Computed values

Formula	Case	Method	Remark	Common logarithm of the desorption rate coefficient k$_{des}$ in s⁻¹ at 200 °C	Common logarithm of the desorption rate coefficient k$_{des}$ in s⁻¹ at 300 °C	Common logarithm of the desorption rate coefficient k$_{des}$ in s⁻¹ at 400 °C
Al(C$_{2}$H$_{5}$)$_{2}$(acac)/Al-terminated Ni$_{2}$Al$_{3}$(10$\bar{1}$1)	acac: acetylacetonate	detailed balance with unit sticking on rev-vdW-DF2	this method missed its lab check on binding energies	-9.1	-3.9	-0.4